Calculated properties

When Ca2ZrTiSi2O10 in P-1 is calculated with r²SCAN shifted to the HSE06 gap, the static refractive index n(0) is 1.86, the high-frequency dielectric constant is 3.46, the RI at 589 nm is 1.89, the optical anisotropy Δn in the long-wavelength limit is 0.125, the optical anisotropy Δn (589 nm) is 0.140 and the Abbe's number is 36.